First-principles data

compound  symmetry  case  method  remark  result
an isolated pair of neutral Rb and Cd atoms  -  lowest electronic state found, head-on collision, by centre-of-mass energy  scalar-relativistic MP2  not checked against measurements  turning-point distance for a collision energy of 1000 eV 0.678 angstrom; turning-point distance for a collision energy of 3000 eV 0.4772 angstrom
Br in place of one Ru atom 4.2 Å below the Ru(0001) surface  -  -  rev-vdW-DF2  -  h_Br above the clean-surface top atomic plane -4.38 angstrom; distance of Br from the ideal lattice position 0.18 angstrom; nearest-neighbor Br–Ru distance 2.58 angstrom; Bader net atomic charge Q(Br) -0.23 e; maximum relaxation distance of any host atom 0.10 angstrom
gaseous Ru(CO)3(NCMe)⁻  -  doublet, anion of: (acetonitrile)tricarbonylruthenium  ωB97X-D3(BJ)  -  θ_max(C–Ru–N) 149 deg
RuH2(PF3) adsorbed on Ru/Si-terminated CsCl-type RuSi(110)  -  -  optB88-vdW//rev-vdW-DF2  the same calculation in rev-vdW-DF2 missed its lab check  formation energy relative to Ru(s), HF(g), PH3(g) and H2(g) -2.49 eV
amorphous phase of GeS2  -  reaction Ge-S + H2O → Ge-OH + H-S of one molecule with one Ge-S bond, at one 2.14 Å bond picked for a low transition state and for a low product, with the attacked Ge bonded to 3 S, and the leaving S to 2 Ge at an angle of 100° to the bond, before the molecule comes  r²SCAN+rVV10  a learned potential made the glass  QTAIM charge of the attacked Ge center 1.31 e; QTAIM charge of the leaving S atom -0.66 e
Pd  Fm-3m  slip by 1/6[11-2] on (111)  PBEsol on r²SCAN geometries  not checked against measurements  γ_usf with in-plane atomic positions held fixed and relaxation along the plane normal 254 mJ/m²; GSFE at full slip (normal relaxation only) 165 mJ/m²
amorphous HfO2 with 6.7 OH per nm²  -  (cyclopentadienyl)tris(dimethylamido)hafnium adsorbed on a full inhibitor layer of 1,3-dimethylimidazol-2-ylidene (bound by IMe + H* → C5H9N2*; 0.8 per nm²), 1.19 nm² cell, gas at 10 Pa  transition-state theory on ωB97M-V//r²SCAN+rVV10  not checked against measurements; it binds more strongly between the inhibitors; one patch of a glass that a learned potential made; with estimated vibrations  log10(equilibrium coverage) of the molecularly adsorbed species at 250 °C, as a fraction of sites and with reactions neglected -6.8
O-covered Ge(100) at 6.3 O atoms/nm², starting from the clean p(2×2) buckled-dimer surface  -  reaction O(g) → O(surface), 1.28 nm² cell  r²SCAN+rVV10  this method missed its lab check on metals; a rebuilt layer, which a real surface needn't reach  coverage-averaged reaction energy, 0 → this coverage -5.60 eV
Mo(110) surface with a 1/2 ML (2×1) oxygen overlayer in threefold sites  -  Cl atom (bonded to Mo; one of 2 alike) of intact adsorbed MoO2Cl2, coverage 0.89 per nm²  RPBE ΔSCF on r²SCAN+rVV10 geometries  its lab check passed, but had no case like this; partly dissociated, with a bond stretched by over 18%  binding energy of the Cl 2p3/2 photoemission line (zero at the Fermi level, calibrated using one measured line) 198.01 eV
neutral Ag atom interacting with a neutral Bi atom in vacuum  -  lowest electronic state found, classical scattering by the repulsive part of the potential, by centre-of-mass energy  scalar-relativistic Hartree-Fock  not checked against measurements  σMT(E = 100 eV) 5.92 Å²; σMT(E = 300 eV) 3.91 Å²; σMT(E = 1000 eV) 2.24 Å²; σMT(E = 3000 eV) 1.26 Å²
first transition state in the aqueous cleavage of the Si-N bond of Si(NH2)2F-NHSiH3 (a cluster model of silicon nitride) by HF with H3O⁺  -  3 further explicit waters, etchant at 1 mol/L, its parts already together, associative path; at this point: Si-F forms and 3 H transfers  B3LYP-D4/C-PCM  -  Si–N_LG distance (LG: leaving group) 1.688 angstrom; imaginary frequency magnitude 116 cm-1; incipient Si–F bond length 2.480 angstrom; attack angle relative to the bond to the leaving group 79 deg
amorphous In-Ga-Zn-O (In:Ga:Zn = 3:1:1)  -  O atom (bonded to 1 In and 2 Ga; 3.15 Å from the defect) at interstitial H (charge -1; as a hydroxyl; nearest metals In at 2.6 Å, In at 2.6 Å, In at 3.2 Å, Ga at 3.3 Å and Zn at 3.7 Å)  DFT-r2SCAN  not checked against measurements; a learned potential made the glass; metals trap two of the electrons, and in HSE06 such forms are almost never as stable as charge +1; without the cell's charged background, about 0.2 eV higher per unit of positive charge; with the core hole its sign may differ  initial-state O 1s core-level binding energy shift relative to the O average in the defect-free film 0.13 eV; O 1s binding energy shift in the initial-state approximation, relative to the same atom without the defect -0.06 eV